Calculations on Zn replacing Al paired with C replacing O in α-alumina (C1 geometry, q = +2) with HSE06 at r2SCAN's lattice yield an average C–O bond length over 2 bonds to the defect C of 1.414 Å. With LDA, we obtain for Er-substituted polar orthorhombic HfO₂ with Er on 6.25% of cation sites and 1.56% of the O sites vacant to compensate it ((001)-oriented film at 0% epitaxial strain, biaxial, one Hf₃₀Er₂O₆₃ special quasirandom structure, uniform switching through the Pbcm phase, oxygen ions passing through the cation planes) (remark: not checked against measurements) a ferroelectric switching barrier of 165.5 meV per formula unit, an energy difference between the reversed and initial states at fixed dopant positions of 2.6 meV per formula unit and a c-axis spontaneous polarization, half the polarization change on switching of 66.9 μC/cm². Calculations on a Zn atom (bonded to 4 O; to 3 O without the defect; 3.93 Å from the defect) at an O vacancy holding one H (charge +1; as H on metal; the missing O was bonded to 2 Ga and 1 Zn; nearest metals Ga at 1.7 Å, Zn at 3.0 Å, Ga at 3.0 Å, Ga at 3.2 Å and Ga at 3.5 Å) in a-Ga-Zn-O (cation ratio Ga:Zn = 2:1) with r2SCAN (remark: such values missed their lab check; a learned potential made the glass; includes a lasting rearrangement of the glass) yield a C_Q (e²qQ/h) of ⁶⁷Zn of 40.9 MHz and an electric-field-gradient (EFG) asymmetry η of 0.23. Calculations on vanadium (V, which isn't a vacancy) on Zr's site in monoclinic ZrO2 (P21/c) (net spin 1 μB at charge +2 and 0 μB at charge +1) with HISS (remark: the same atoms are lower as another defect; the host itself traps this carrier about as well; this method missed its lab check) yield a (2+/+) charge transition level above the VBM of 0.90 eV and a (2+/+) charge transition level below the CBM of 5.24 eV. Calculations on CH₃CCH on Al/Ni-terminated NiAl(110) in the presence of preadsorbed Al(CH₃) (5.3 × 10¹⁴ cm⁻²) (0.94 nm² of surface per periodic cell) with RPBE//rev-vdW-DF2 (remark: the same calculation in rev-vdW-DF2 missed its lab check on clean surfaces) yield a ΔE_ads (negative for stable adsorption) of -0.53 eV and an adsorption energy penalty vs. the clean surface (positive = weaker binding) of 0.60 eV. Calculations on an ordered monolayer of the phosphonic acid C6H6F9O3P (R-PO(OH)2 → RPO3H* + ½ H2, R = 1H,1H,2H,2H-perfluorohexyl) on bare Ag(111) (2.78 molecules per nm², 1 per cell) with r2SCAN+rVV10 on rev-vdW-DF2 geometries (remark: not checked against measurements) yield a reaction energy per molecule relative to the uncoated surface and gas-phase molecules (negative = favorable) of -1.80 eV and a substrate work function before coating of 4.53 eV. Calculations on gaseous MoCl(OMe) (name: chloro(methoxo)molybdenum) with G0W0@ωB97X-D3(BJ)//ωB97X-D3(BJ) (remark: not checked against measurements) yield an ionization energy of occupied level 7, counted from the highest, degenerate levels grouped of 11.5 eV, an ionization energy of occupied level 8, counted from the highest, degenerate levels grouped of 11.8 eV, an ionization energy of occupied level 9, counted from the highest, degenerate levels grouped of 12.1 eV, an ionization energy of occupied level 10, counted from the highest, degenerate levels grouped of 12.3 eV, an ionization energy of occupied level 11, counted from the highest, degenerate levels grouped of 12.7 eV and an ionization energy of occupied level 12, counted from the highest, degenerate levels grouped of 15.5 eV. Calculations on Mo replacing Zn in wurtzite zinc oxide (P6₃mc) (spin state with total moment 1 μB for defect charge +3 and 2 μB for defect charge +2) with HSE06 + one-dimensional multiphonon theory (remark: from an extrapolated curve; other routes probably dominate; the repulsion is overstated; such values missed their lab check badly, and real capture can be far faster) yield a direct multiphonon-emission cross section for valence-band hole capture at room temperature, q = +2 of 5.2e-23 cm², a direct multiphonon-emission cross section for valence-band hole capture at 150 K, q = +2 of 1.6e-24 cm², a direct multiphonon-emission cross section for valence-band hole capture at 450 K, q = +2 of 2.5e-22 cm², a hole capture coefficient Cp at room temperature by direct multiphonon capture, initial charge state +2 of 4.7e-16 cm³/s and an activation energy of the hole capture cross section near 300 K for charge state +2 of 0.11 eV. Calculations on Be-doped 4H-SiC (P6₃mc, 1.56% of C sites substituted, 7.6×10²⁰ cm⁻³) (ordered array of neutral impurities on quasi-cubic (k) sites, 4 nearest-neighbor Si, pure host's r2SCAN lattice, local symmetry 3m, spin-orbit coupling neglected) with HSE06 on r2SCAN geometries (remark: not checked against measurements; another form is close in energy, and other methods may prefer it; the valence band edge is ill-defined) yield a calculated mean energy of the lowest minority-spin Be p level in the gap (above the valence band edge) of 0.82 eV, a calculated bottom of the lowest minority-spin Be p level in the gap (above the valence band edge) of 0.79 eV, a calculated top of the lowest minority-spin Be p level in the gap (above the valence band edge) of 0.83 eV, a filling of the lowest minority-spin Be p level in the gap of 100 % and a share on Be of the lowest minority-spin Be p level in the gap of 28 %. With transition-state theory with Eckart tunneling on PBE0-D3(BJ)//ωB97X-D3(BJ), we obtain for the gas-phase ligand exchange SiH2F2 + BH3 → SiH3F + BH2F (remark: not checked against measurements) a common logarithm of the high-pressure limiting rate coefficient in cm³ molecule⁻¹ s⁻¹ at 100 °C of -18.5, a common logarithm of the high-pressure limiting rate coefficient in cm³ molecule⁻¹ s⁻¹ at 200 °C of -17.4, a common logarithm of the high-pressure limiting rate coefficient in cm³ molecule⁻¹ s⁻¹ at 300 °C of -16.6 and a common logarithm of the high-pressure limiting rate coefficient in cm³ molecule⁻¹ s⁻¹ at 400 °C of -16.0. With rev-vdW-DF2, we obtain for the band of the symmetric N-H stretch of weakly hydrogen-bonded NH2 bonded to Al (2 modes per cell) at the reacting site before the step N-H* + N-Hf(NH2)3* → (N)2Hf(NH2)2* + NH3 (earlier: HfCl4 binds at N-H and loses Cl as HCl, then NH3 replaces the grafted group's Cl with NH2, releasing HCl (three times)) on AlN(10-10), with one NH2 on each top Al and one H on each top N (0.9 nm² cell) an intensity-weighted average harmonic wavenumber of 3356 cm-1. Calculations on a Ga atom (bonded to 4 O; 3.50 Å from the defect) at an O vacancy holding one H (charge +1; as H on metal; the missing O was bonded to 2 Ga and 1 Zn; nearest metals Ga at 1.5 Å, Ga at 2.1 Å, Zn at 2.3 Å, Ga at 3.3 Å and Ga at 3.4 Å) in a-Ga-Zn-O (cation ratio Ga:Zn = 1:1) with r2SCAN (remark: such values missed their lab check; a learned potential made the glass; the sign means little, as η is near 1) yield a ⁷¹Ga quadrupole coupling constant (C_Q) of 9.6 MHz and an electric-field-gradient (EFG) asymmetry η of 0.95.